Computed values

Ho7PtI12 (R-3) / HSE (remark: 4f levels left out) / calculated band gap: 0.5 eV
C13H10BrNO2 (No. 2) / r²SCAN+rVV10 / number of 2p electrons per nitrogen atom in filled states: 3.5 / normalized first moment of the occupied N 2p projected density of states about the VBM: -3.63 eV / number of 4p electrons per bromine atom in filled states: 5.0 / normalized first moment of the occupied Br 4p projected density of states about the VBM: -2.44 eV
Ag9Zr (No. 12) / r²SCAN / mean Bader basin volume V_Bader of Zr: 14.6 Å^3 / mean Bader basin volume V_Bader of Ag: 18.0 Å^3
IrLa2 (No. 36) / r²SCAN / atomic volume: 29 Å³/atom
Pt2NiMg3 (No. 65) / r²SCAN / density of states at the Fermi level: 0.23 per eV per atom
Rh2Zr2Mg (No. 71) / r²SCAN / smallest rhodium–rhodium separation d_min: 2.64 angstrom / nearest-neighbour Mg–Rh distance: 2.65 angstrom / nearest-neighbour Zr–Rh distance: 2.68 angstrom
Rh4NiCa2As3 (No. 115) / r²SCAN / bulk modulus B: 136 GPa
C18H20MnN4O8 (No. 2) / r²SCAN+rVV10 / elastic tensor component C24: 3.1 GPa / elastic tensor component C25: 0.1 GPa / elastic tensor component C26: 3.9 GPa / elastic tensor component C34: -12.7 GPa / elastic tensor component C35: -29.1 GPa / elastic tensor component C36: 8.9 GPa
LaPd2Pt3 (P6/mmm) / r²SCAN / atomic volume: 18 Å³/atom
Zn2Ga (I4/mmm) / r²SCAN / absorptive part ε2 of the interband dielectric function averaged from 800 to 2500 nm: 20
RhMg3Ba (No. 221) / r²SCAN / elastic tensor component C11: 88.9 GPa / elastic tensor component C12: 20.5 GPa / elastic tensor component C44: 12.4 GPa
Ba3Zn4Ge2 (C2/m) / r²SCAN / elastic shear modulus: 23.8 GPa / modulus of elasticity: 59.6 GPa / ν: 0.25 / density: 5.41 g cm⁻³ / incompressibility K: 39.8 GPa / universal anisotropic index: 0.22
CaCoIrB2 (I-4m2) / r²SCAN / average net Bader charge per Ca atom: 1.44 e / average net Bader charge per Co atom: 0.01 e / average net Bader charge per Ir atom: -1.00 e / average net Bader charge per B atom: -0.23 e
InCu2Ca (No. 51) / r²SCAN / spectral width of the hyperbolic regime: 0.00 eV / absorptive part ε2 of the interband dielectric function averaged from 800 to 2500 nm: 36
C17H15BrO2 (No. 4) / r²SCAN / r2SCAN Eg w/o SOC: 2.09 eV
Ir12Sr2Si7 (No. 174) / r²SCAN / mean Bader basin volume V_Bader of Sr: 15.2 Å^3 / mean Bader basin volume V_Bader of Ir: 19.0 Å^3 / mean Bader basin volume V_Bader of Si: 8.8 Å^3
Zr3Cu2 (I4/mmm) / r²SCAN / smallest copper–copper separation d_min: 2.61 angstrom / nearest-neighbour Zr–Cu distance: 2.77 angstrom / smallest zirconium–zirconium separation d_min: 3.15 angstrom
NbFeRh6 (P4/mmm) / r²SCAN / color coordinate L*: 86 / a* (CIELAB colour): 1 / b* (CIELAB color): -1 / CIELAB chroma: 1
Cu2Rh2La3Ge2Si2 (No. 71) / r²SCAN (remark: metallic, and in good metals electrons carry most of the heat) / Pugh's ratio B/G: 1.73 / longitudinal wave speed cL: 5.16 km/s / shear sound velocity: 2.94 km/s / mean acoustic wave velocity: 3.27 km/s / θD: 360 K / theoretical minimum κL: 0.84 W/m-K
ordered InAs0.25P0.75 (No. 38) / r²SCAN+rVV10 / average net Bader charge per In atom: 0.93 e / average net Bader charge per As atom: -0.86 e / average net Bader charge per P atom: -0.96 e
Mg2RhO5B (No. 55) / r²SCAN shifted to the HSE06 gap / photon energy hν at the 1 per micron onset of direct absorption: 3.84 eV / calculated onset energy in excess of the band gap Eg: 0.30 eV / photon energy hν at the 10 per micron onset of direct absorption: 4.03 eV / direct absorption coefficient at 589 nm: 0.00 per μm / ideal solar cell efficiency for a 0.5 μm thick absorber with direct absorption only: 0.3 %
Pd12TaY3 (No. 123) / r²SCAN / ε′(633 nm): 13 / imaginary part of the dielectric constant at a wavelength of 633 nm: 31
WMg2CuO6 (No. 1) / r²SCAN / energy separation to the next valence band of the same spin: 0.34 eV
AcCmN2 (R-3m) / r²SCAN / ρλ figure of merit along the worst transport axis: 326 ×10⁻¹⁶ Ω m² / spin polarization of the current: 100 %